Relaxed structures from a DFT study of S on Si's site at the 30° Shockley partial in Si (Fd-3m)

They can include metastable forms and reference structures, such as a clean host or a free molecule. Learned potentials proposed many of the starting structures, and made any amorphous part.

The defect in the perfect supercell (SSi575, charge -2), relaxed in r2SCAN:
576
Lattice="20.0042 -18.8602 0 20.0042 18.8602 0 0 0 15.3993" pbc="T T T"
Si 20.005 -16.501 -0.001
Si 22.228 -15.715 -0.001
Si 15.559 -13.361 -0.001
Si 22.229 -13.357 -0.001
Si 17.782 -12.574 -0.001
Si 11.113 -10.217 -0.001
Si 17.782 -10.216 -0.001
Si 13.336 -9.431 -0.001
Si 26.678 -9.427 -0.001
Si 13.336 -7.073 -0.001
Si 8.89 -6.287 -0.001
Si 15.558 -6.287 -0.001
Si 28.899 -6.277 0.01
Si 8.89 -3.93 -0.001
Si 15.558 -3.929 -0.001
Si 22.227 -3.928 -0.001
Si 28.89 -3.925 0.003
Si 35.57 -3.927 0
Si 4.446 -3.143 0
Si 11.113 -3.144 -0.001
Si 17.78 -3.143 -0.001
Si 24.449 -3.141 -0.001
Si 31.11 -3.149 0.012
Si 4.445 -0.786 -0.001
Si 11.113 -0.786 -0.001
Si 17.781 -0.785 -0.001
Si 24.448 -0.784 -0.001
Si 37.788 -0.784 0
Si 0.001 0.001 -0.001
Si 6.668 0 -0.001
Si 13.335 -0.001 -0.001
Si 20.003 0.001 -0.001
Si 26.671 0 -0.001
Si 33.341 -0.006 -0.001
Si 6.668 2.358 -0.002
Si 13.336 2.357 -0.001
Si 20.003 2.359 0
Si 26.671 2.358 -0.001
Si 33.34 2.354 -0.001
Si 8.89 3.143 -0.001
Si 15.557 3.143 -0.001
Si 22.226 3.145 0
Si 28.895 3.142 -0.001
Si 35.563 3.141 -0.001
Si 8.89 5.5 -0.001
Si 15.559 5.5 0.001
Si 22.226 5.502 0
Si 28.894 5.5 -0.001
Si 11.112 6.282 -0.001
Si 17.78 6.287 -0.001
Si 24.449 6.288 0
Si 31.118 6.285 -0.001
Si 11.113 8.637 0.001
Si 17.781 8.645 -0.001
Si 24.449 8.645 0
Si 20.004 9.431 -0.001
Si 26.672 9.43 0
Si 20.006 11.788 0.002
Si 26.672 11.788 0
Si 22.228 12.574 0.001
Si 22.227 14.932 0
Si 17.788 15.719 0.001
Si 13.392 11.75 0.084
Si 18.892 -15.716 1.924
Si 18.893 -13.358 1.924
Si 25.561 -13.358 1.924
Si 14.446 -12.574 1.923
Si 21.115 -12.572 1.923
Si 14.447 -10.216 1.924
Si 21.116 -10.215 1.923
Si 27.784 -10.215 1.924
Si 10.001 -9.43 1.924
Si 16.67 -9.43 1.923
Si 23.34 -9.428 1.923
Si 10.001 -7.073 1.924
Si 16.669 -7.072 1.923
Si 23.338 -7.071 1.924
Si 30.005 -7.072 1.929
Si 12.224 -6.287 1.924
Si 18.893 -6.287 1.923
Si 25.561 -6.285 1.924
Si 32.22 -6.28 1.924
Si 5.556 -3.928 1.925
Si 12.224 -3.929 1.924
Si 18.892 -3.929 1.923
Si 25.559 -3.928 1.924
Si 32.227 -3.927 1.929
Si 7.779 -3.143 1.924
Si 14.447 -3.144 1.924
Si 21.115 -3.143 1.924
Si 27.781 -3.141 1.927
Si 34.452 -3.144 1.924
Si 1.112 -0.785 1.924
Si 7.778 -0.785 1.924
Si 14.447 -0.786 1.924
Si 21.115 -0.785 1.924
Si 27.783 -0.784 1.924
Si 34.453 -0.786 1.925
Si 3.334 0.001 1.925
Si 10.001 0 1.924
Si 16.669 0 1.924
Si 23.337 0.001 1.924
Si 30.005 0 1.924
Si 36.675 0 1.925
Si 3.334 2.359 1.924
Si 10.001 2.358 1.924
Si 16.669 2.358 1.925
Si 23.338 2.359 1.925
Si 30.006 2.358 1.924
Si 36.674 2.357 1.924
Si 5.556 3.145 1.923
Si 12.225 3.143 1.924
Si 18.892 3.144 1.924
Si 25.561 3.144 1.924
Si 32.228 3.142 1.924
Si 12.225 5.5 1.925
Si 18.892 5.502 1.925
Si 25.561 5.502 1.924
Si 32.229 5.5 1.924
Si 7.78 6.287 1.924
Si 14.447 6.286 1.924
Si 21.115 6.287 1.925
Si 27.783 6.287 1.924
Si 14.445 8.649 1.922
Si 21.115 8.645 1.925
Si 27.783 8.644 1.924
Si 10.002 9.43 1.924
Si 16.667 9.432 1.921
Si 23.337 9.431 1.925
Si 16.668 11.789 1.924
Si 23.338 11.789 1.926
Si 18.894 12.575 1.927
Si 25.56 12.574 1.925
Si 18.895 14.932 1.926
Si 21.116 15.717 1.925
Si 20.005 -16.502 3.849
Si 22.227 -15.716 3.849
Si 15.559 -13.36 3.849
Si 22.227 -13.358 3.848
Si 17.782 -12.574 3.848
Si 24.449 -12.572 3.849
Si 11.113 -10.217 3.849
Si 17.782 -10.216 3.848
Si 24.45 -10.215 3.848
Si 13.336 -9.431 3.849
Si 20.005 -9.43 3.848
Si 26.672 -9.429 3.848
Si 13.336 -7.073 3.849
Si 20.003 -7.072 3.849
Si 26.67 -7.071 3.849
Si 8.891 -6.287 3.849
Si 15.558 -6.288 3.848
Si 22.225 -6.286 3.848
Si 8.891 -3.93 3.849
Si 15.559 -3.93 3.848
Si 22.226 -3.928 3.848
Si 28.893 -3.927 3.849
Si 35.563 -3.927 3.85
Si 4.446 -3.143 3.85
Si 11.113 -3.144 3.849
Si 17.78 -3.143 3.848
Si 24.448 -3.142 3.849
Si 4.446 -0.786 3.849
Si 11.114 -0.786 3.849
Si 17.781 -0.786 3.849
Si 24.448 -0.784 3.849
Si 31.116 -0.784 3.85
Si 37.787 -0.785 3.849
Si 0.001 0.001 3.849
Si 6.668 0 3.849
Si 13.335 0 3.849
Si 20.003 0.001 3.849
Si 26.671 0.002 3.849
Si 33.34 0 3.849
Si 6.668 2.358 3.849
Si 13.336 2.358 3.849
Si 20.003 2.359 3.849
Si 26.671 2.359 3.85
Si 33.34 2.357 3.849
Si 8.89 3.143 3.849
Si 22.226 3.145 3.85
Si 28.895 3.145 3.849
Si 35.563 3.143 3.849
Si 8.89 5.501 3.849
Si 15.558 5.502 3.85
Si 22.226 5.503 3.85
Si 28.894 5.502 3.85
Si 11.112 6.287 3.848
Si 17.779 6.29 3.849
Si 24.449 6.288 3.849
Si 31.118 6.286 3.849
Si 11.112 8.645 3.849
Si 17.778 8.648 3.848
Si 24.449 8.645 3.85
Si 13.332 9.433 3.846
Si 20.002 9.432 3.849
Si 26.672 9.431 3.849
Si 13.335 11.789 3.843
Si 26.672 11.788 3.849
Si 15.556 12.577 3.847
Si 22.227 14.931 3.85
Si 17.782 15.718 3.849
Si 28.892 -6.284 3.851
Si 31.115 -3.141 3.852
Si 15.558 3.144 3.85
Si 20.004 11.789 3.851
Si 22.228 12.574 3.852
Si 18.892 -15.716 5.774
Si 18.892 -13.359 5.774
Si 25.56 -13.358 5.773
Si 14.446 -12.574 5.774
Si 21.115 -12.572 5.773
Si 14.447 -10.216 5.774
Si 21.115 -10.215 5.773
Si 27.783 -10.215 5.773
Si 10.001 -9.43 5.774
Si 16.67 -9.43 5.773
Si 23.338 -9.429 5.773
Si 10.002 -7.073 5.774
Si 16.668 -7.073 5.773
Si 23.337 -7.071 5.773
Si 30.006 -7.072 5.772
Si 12.224 -6.287 5.774
Si 18.89 -6.287 5.773
Si 25.559 -6.285 5.773
Si 32.227 -6.285 5.774
Si 5.557 -3.929 5.774
Si 12.224 -3.929 5.774
Si 18.892 -3.929 5.773
Si 25.56 -3.928 5.773
Si 32.229 -3.928 5.774
Si 7.779 -3.143 5.774
Si 14.447 -3.144 5.773
Si 21.114 -3.143 5.773
Si 27.781 -3.141 5.773
Si 34.45 -3.142 5.774
Si 1.111 -0.785 5.774
Si 7.779 -0.785 5.774
Si 14.447 -0.786 5.774
Si 21.115 -0.785 5.774
Si 27.783 -0.784 5.774
Si 34.451 -0.785 5.774
Si 3.334 0.001 5.774
Si 10.002 0 5.774
Si 16.67 0 5.774
Si 23.337 0.001 5.774
Si 30.005 0.001 5.774
Si 36.674 0 5.774
Si 3.333 2.359 5.774
Si 10.001 2.358 5.774
Si 16.669 2.357 5.774
Si 23.338 2.359 5.774
Si 30.005 2.359 5.774
Si 36.674 2.358 5.774
Si 5.556 3.144 5.774
Si 12.224 3.144 5.774
Si 18.892 3.145 5.774
Si 25.56 3.145 5.774
Si 32.228 3.143 5.774
Si 12.224 5.502 5.773
Si 18.892 5.503 5.774
Si 25.56 5.503 5.774
Si 32.228 5.501 5.774
Si 7.779 6.288 5.773
Si 14.446 6.289 5.774
Si 21.114 6.288 5.775
Si 27.782 6.289 5.774
Si 14.445 8.648 5.774
Si 21.113 8.646 5.775
Si 27.783 8.646 5.774
Si 10 9.431 5.773
Si 16.668 9.432 5.774
Si 23.336 9.431 5.774
Si 16.666 11.79 5.775
Si 23.339 11.789 5.775
Si 18.89 12.574 5.774
Si 25.561 12.574 5.775
Si 18.892 14.932 5.774
Si 21.115 15.717 5.774
Si 20.004 -16.502 7.699
Si 22.227 -15.716 7.699
Si 15.559 -13.36 7.699
Si 22.227 -13.358 7.698
Si 17.781 -12.574 7.699
Si 24.45 -12.573 7.698
Si 11.113 -10.217 7.699
Si 17.782 -10.216 7.699
Si 24.45 -10.215 7.698
Si 13.336 -9.431 7.699
Si 20.005 -9.43 7.698
Si 26.672 -9.428 7.698
Si 13.336 -7.073 7.699
Si 20.003 -7.072 7.697
Si 26.67 -7.071 7.697
Si 8.891 -6.287 7.699
Si 15.558 -6.287 7.699
Si 22.224 -6.287 7.697
Si 28.89 -6.284 7.693
Si 8.891 -3.93 7.699
Si 15.559 -3.93 7.699
Si 22.226 -3.929 7.698
Si 28.893 -3.927 7.698
Si 35.563 -3.927 7.698
Si 4.445 -3.143 7.699
Si 11.113 -3.144 7.699
Si 17.781 -3.144 7.698
Si 24.447 -3.142 7.698
Si 31.114 -3.14 7.694
Si 4.446 -0.786 7.699
Si 11.114 -0.786 7.699
Si 17.781 -0.786 7.698
Si 24.448 -0.784 7.698
Si 31.116 -0.783 7.698
Si 37.786 -0.785 7.699
Si 0.001 0 7.699
Si 6.668 0 7.699
Si 13.336 0 7.698
Si 20.003 0.001 7.699
Si 26.671 0.002 7.698
Si 33.339 0 7.699
Si 6.668 2.358 7.698
Si 13.336 2.358 7.698
Si 20.003 2.359 7.699
Si 26.671 2.359 7.699
Si 33.34 2.357 7.699
Si 8.89 3.143 7.698
Si 15.558 3.145 7.698
Si 22.226 3.145 7.699
Si 28.894 3.145 7.699
Si 35.563 3.143 7.699
Si 8.891 5.501 7.698
Si 15.557 5.504 7.699
Si 22.226 5.503 7.699
Si 28.894 5.502 7.698
Si 11.112 6.287 7.699
Si 17.779 6.29 7.7
Si 24.449 6.288 7.699
Si 31.118 6.286 7.699
Si 11.111 8.644 7.697
Si 17.778 8.648 7.701
Si 24.448 8.645 7.699
Si 13.332 9.433 7.702
Si 20.002 9.432 7.7
Si 26.672 9.431 7.699
Si 13.335 11.789 7.707
Si 20.002 11.79 7.7
Si 26.673 11.788 7.7
Si 15.555 12.576 7.703
Si 22.225 12.574 7.699
Si 22.226 14.931 7.699
Si 17.782 15.718 7.7
Si 18.892 -15.716 9.624
Si 18.892 -13.358 9.624
Si 25.561 -13.358 9.623
Si 14.446 -12.574 9.624
Si 21.115 -12.572 9.623
Si 14.447 -10.216 9.624
Si 21.116 -10.215 9.624
Si 27.784 -10.215 9.622
Si 10.001 -9.43 9.624
Si 16.67 -9.43 9.623
Si 23.34 -9.428 9.623
Si 10.002 -7.073 9.624
Si 16.67 -7.072 9.624
Si 23.336 -7.071 9.622
Si 30.002 -7.071 9.616
Si 12.224 -6.287 9.624
Si 18.893 -6.287 9.623
Si 25.559 -6.286 9.622
Si 32.216 -6.277 9.626
Si 5.556 -3.929 9.624
Si 12.224 -3.929 9.624
Si 18.892 -3.929 9.623
Si 25.558 -3.929 9.622
Si 32.228 -3.925 9.616
Si 7.778 -3.143 9.624
Si 14.447 -3.144 9.623
Si 21.115 -3.143 9.623
Si 27.779 -3.141 9.619
Si 34.452 -3.143 9.623
Si 1.111 -0.785 9.624
Si 7.778 -0.786 9.624
Si 14.447 -0.786 9.623
Si 21.115 -0.785 9.623
Si 27.782 -0.783 9.622
Si 34.452 -0.785 9.623
Si 3.334 0.001 9.624
Si 10.002 0 9.623
Si 16.67 0 9.623
Si 23.337 0.001 9.623
Si 30.004 0.001 9.622
Si 36.674 0 9.624
Si 3.334 2.359 9.624
Si 10.002 2.358 9.624
Si 16.67 2.358 9.623
Si 23.338 2.359 9.624
Si 30.005 2.359 9.623
Si 36.674 2.358 9.624
Si 5.557 3.145 9.624
Si 12.225 3.143 9.623
Si 18.892 3.144 9.624
Si 25.56 3.144 9.624
Si 32.228 3.142 9.624
Si 12.225 5.499 9.622
Si 18.892 5.502 9.624
Si 25.561 5.502 9.624
Si 32.228 5.5 9.624
Si 7.78 6.287 9.623
Si 14.446 6.287 9.625
Si 21.115 6.288 9.624
Si 27.783 6.287 9.624
Si 21.115 8.646 9.624
Si 27.783 8.644 9.624
Si 14.445 8.651 9.626
Si 10.002 9.43 9.623
Si 16.667 9.432 9.628
Si 23.337 9.431 9.624
Si 16.664 11.789 9.627
Si 23.337 11.788 9.624
Si 18.892 12.575 9.627
Si 25.56 12.574 9.624
Si 18.894 14.932 9.623
Si 21.116 15.717 9.624
Si 20.005 -16.502 11.549
Si 22.227 -15.716 11.549
Si 15.558 -13.361 11.549
Si 22.229 -13.357 11.548
Si 17.782 -12.574 11.549
Si 24.451 -12.571 11.548
Si 11.113 -10.217 11.549
Si 17.782 -10.216 11.548
Si 24.454 -10.213 11.548
Si 13.336 -9.431 11.548
Si 20.005 -9.43 11.548
Si 26.677 -9.427 11.548
Si 13.336 -7.073 11.549
Si 20.005 -7.072 11.549
Si 26.676 -7.071 11.549
Si 8.89 -6.287 11.549
Si 15.558 -6.287 11.548
Si 22.228 -6.286 11.548
Si 28.896 -6.276 11.534
Si 8.89 -3.93 11.549
Si 15.559 -3.93 11.548
Si 22.227 -3.928 11.548
Si 28.889 -3.924 11.543
Si 35.569 -3.925 11.546
Si 4.445 -3.143 11.549
Si 11.113 -3.144 11.548
Si 17.781 -3.143 11.548
Si 24.449 -3.142 11.548
Si 31.11 -3.149 11.535
Si 4.445 -0.786 11.549
Si 11.113 -0.786 11.548
Si 17.781 -0.785 11.548
Si 24.448 -0.784 11.548
Si 31.118 -0.79 11.55
Si 37.787 -0.784 11.549
Si 0.001 0.001 11.549
Si 6.668 0 11.549
Si 13.335 0 11.548
Si 20.003 0.001 11.548
Si 26.671 0.001 11.548
Si 33.34 -0.006 11.549
Si 6.668 2.358 11.549
Si 13.336 2.357 11.548
Si 20.003 2.359 11.549
Si 26.671 2.358 11.549
Si 33.34 2.353 11.549
Si 8.89 3.143 11.548
Si 15.558 3.143 11.548
Si 22.226 3.145 11.549
Si 28.895 3.142 11.549
Si 35.562 3.141 11.549
Si 8.89 5.5 11.548
Si 15.559 5.5 11.547
Si 22.226 5.502 11.549
Si 28.894 5.5 11.549
Si 11.113 6.281 11.547
Si 17.78 6.287 11.549
Si 24.449 6.288 11.549
Si 31.117 6.285 11.549
Si 11.113 8.637 11.547
Si 17.782 8.645 11.549
Si 24.449 8.645 11.549
Si 26.672 9.43 11.549
Si 13.383 11.753 11.47
Si 20.006 11.788 11.549
Si 26.671 11.788 11.549
Si 22.228 12.574 11.549
Si 22.227 14.931 11.549
Si 17.786 15.719 11.549
Si 13.33 9.419 11.559
Si 20.004 9.431 11.55
Si 15.566 12.583 11.561
Si 18.892 -15.715 13.473
Si 18.894 -13.358 13.473
Si 25.561 -13.358 13.473
Si 14.446 -12.575 13.473
Si 21.117 -12.571 13.473
Si 14.447 -10.217 13.473
Si 21.117 -10.214 13.473
Si 27.788 -10.211 13.473
Si 10.001 -9.43 13.474
Si 16.67 -9.43 13.473
Si 23.341 -9.428 13.473
Si 10.001 -7.072 13.474
Si 16.669 -7.072 13.473
Si 23.342 -7.07 13.473
Si 29.902 -7.109 13.469
Si 12.224 -6.287 13.473
Si 18.893 -6.286 13.473
Si 25.567 -6.284 13.473
S 32.233 -6.294 13.472
Si 5.556 -3.929 13.474
Si 12.224 -3.929 13.473
Si 18.892 -3.929 13.473
Si 25.561 -3.927 13.473
Si 32.229 -3.817 13.472
Si 7.778 -3.143 13.474
Si 14.447 -3.144 13.473
Si 21.115 -3.143 13.473
Si 27.783 -3.143 13.473
Si 34.466 -3.149 13.474
Si 1.111 -0.785 13.474
Si 7.779 -0.785 13.473
Si 14.447 -0.786 13.473
Si 21.115 -0.785 13.473
Si 27.782 -0.785 13.473
Si 34.45 -0.791 13.474
Si 3.333 0.001 13.474
Si 10.001 0 13.473
Si 16.67 0 13.473
Si 23.338 0.001 13.473
Si 30.006 -0.006 13.473
Si 36.675 0 13.475
Si 3.334 2.358 13.473
Si 10.001 2.357 13.473
Si 16.67 2.357 13.473
Si 23.338 2.358 13.474
Si 30.006 2.354 13.473
Si 36.675 2.358 13.473
Si 5.556 3.145 13.473
Si 12.224 3.142 13.473
Si 18.892 3.143 13.473
Si 25.56 3.144 13.474
Si 32.228 3.141 13.473
Si 12.225 5.5 13.473
Si 18.893 5.501 13.474
Si 25.561 5.502 13.474
Si 32.228 5.499 13.473
Si 7.78 6.287 13.473
Si 14.449 6.28 13.473
Si 21.115 6.287 13.474
Si 27.783 6.287 13.474
Si 14.45 8.636 13.474
Si 21.116 8.645 13.474
Si 27.783 8.645 13.474
Si 10.014 9.418 13.473
Si 16.671 9.43 13.474
Si 23.338 9.431 13.474
Si 16.679 11.788 13.475
Si 23.338 11.789 13.475
Si 18.899 12.574 13.475
Si 25.56 12.574 13.474
Si 18.894 14.932 13.474
Si 21.116 15.718 13.475
Si 24.451 -12.571 15.398
Si 24.454 -10.213 15.397
Si 20.005 -9.43 15.398
Si 20.005 -7.072 15.397
Si 26.678 -7.071 15.395
Si 22.228 -6.286 15.397
Si 31.119 -0.79 15.396
Si 13.331 9.419 15.39
Si 15.57 12.582 15.392
